DFT results

[transition-state theory on optB88-vdW//r2SCAN+rVV10 (no better than guessing on published processes)] bare Ru(0001) versus methylated amorphous SiO2 (a model of SiOCH), with 2.8 Si-CH3 and 1.4 OH per nm², initial uptake of tricarbonyl(2,3-dimethylbutadiene)ruthenium after the inhibitor (dimethylamino)trimethylsilane (100 Pa; a full layer wherever it stays), precursor at 10 Pa (remark: r2SCAN+rVV10 missed its lab check on sticking probabilities; first steps on ideal surfaces, not a film's selectivity; one patch of a glass that a learned potential made; the slab may have a lower form; this approach missed its lab check on selectivity; uptake on Ru(0001) is rough; uptake on SiOCH is rough): log10 of the uptake rate ratio of Ru(0001) to SiOCH at 150 °C = 6.4